{"formula": "(110)-oriented cubic CoGaRuZr surface", "sg": "F-43m, #216", "case": "film thickness 4.3 Å", "xc": "DFT (LDA)", "density of states within about 0.2 eV of the Fermi energy [states/eV per atom]": 0.977}
{"formula": "SbScSe", "case": "slab model of the (110) surface, thickness ≈ 11 Å, indices referred to the ordered cell, In substituted for the outermost Sc", "xc": "DFT (LDA)", "density of states within about 0.2 eV of the Fermi energy [states/eV per atom]": 0.477}
{"formula": "(100)-oriented orthorhombic Cu2GaLa2 surface", "sg": "Immm, #71", "case": "film thickness 8.6 Å", "xc": "DFT-PBEsol", "density of states within about 0.2 eV of the Fermi energy [states/eV per atom]": 0.965}
{"formula": "(001)-oriented monoclinic S2Zr5 surface", "sg": "C2/c, #15", "case": "film thickness 12.7 Å", "xc": "DFT-HSE06", "density of states within about 0.2 eV of the Fermi energy [states/eV per atom]": 0.579}
{"formula": "Fe2Co2PtNi", "sg": "P-3m1", "xc": "r2SCAN+rVV10", "density of states within about 0.2 eV of the Fermi energy [states/eV per atom]": 0.517, "spin polarisation near the Fermi level [%]": -49.73, "highest spin moment of any atom [Bohr magnetons]": 3.137}
{"formula": "ScZrSi", "sg": "P4/nmm", "case": "(100) surface, 8.0 Å film", "xc": "DFT-HSE06", "density of states within about 0.2 eV of the Fermi energy [states/eV per atom]": 0.717}
{"formula": "(0001)-oriented hexagonal Al2Pt3 surface", "sg": "P63/mmc, #194", "case": "film thickness 13.0 Å", "xc": "DFT-HSE06", "density of states within about 0.2 eV of the Fermi energy [states/eV per atom]": 0.265}
{"formula": "(11-20)-oriented rhombohedral LaMg2Sn2Zn2 surface", "sg": "R-3m, #166", "case": "film thickness 11.7 Å", "xc": "DFT-r2SCAN", "remark": "doubtful", "density of states within about 0.2 eV of the Fermi energy [states/eV per atom]": 0.386}
{"formula": "(10-10)-oriented hexagonal CuMg3Y2 surface", "sg": "P63/mmc, #194", "case": "film thickness 10.2 Å", "xc": "DFT-r2SCAN", "density of states within about 0.2 eV of the Fermi energy [states/eV per atom]": 0.838}
{"formula": "Sc6Rh5Ge", "sg": "Immm", "case": "(001) surface, 13.7 Å film", "xc": "HSE03", "density of states within about 0.2 eV of the Fermi energy [states/eV per atom]": 0.450}
{"formula": "Sr2Ag", "sg": "Pnma", "case": "(001) surface, 11.1 Å film", "xc": "DFT-HSE06", "density of states within about 0.2 eV of the Fermi energy [states/eV per atom]": 0.552}
{"formula": "trigonal Al2CaMgPt2", "sg": "P-3m1, #164", "xc": "MS-B86bl", "density of states within about 0.2 eV of the Fermi energy [states/eV per atom]": 0.391}
{"formula": "(001)-oriented tetragonal Nb2W surface", "sg": "I4/mmm, #139", "case": "film thickness 9.7 Å", "xc": "DFT-r2SCAN", "density of states within about 0.2 eV of the Fermi energy [states/eV per atom]": 1.197}
{"formula": "PdAuAl4", "sg": "P4/mmm", "case": "(101) surface, 13.7 Å film", "xc": "TM", "density of states within about 0.2 eV of the Fermi energy [states/eV per atom]": 0.437}
{"formula": "(010)-oriented orthorhombic BaFeO5Sr2 surface", "sg": "Immm, #71", "case": "film thickness 11.7 Å", "xc": "DFT-HSE06", "density of states within about 0.2 eV of the Fermi energy [states/eV per atom]": 0.034, "spin polarisation near the Fermi level [%]": 100, "highest spin moment of any atom [Bohr magnetons]": 3.875}
{"formula": "CrB-type YSi", "sg": "Cmcm", "case": "(001) surface, 22.8 Å film", "xc": "r2SCAN+D3(BJ)-ATM", "density of states within about 0.2 eV of the Fermi energy [states/eV per atom]": 0.513}